At the r²SCAN+rVV10 level, the ZnBe₃Te₄(102) surface (space group No. 121) shows a surface formation energy of 0.53 J/m².
At the r²SCAN level, the zircon-type BiVO₄(101) surface shows a surface formation energy of 0.46 J/m².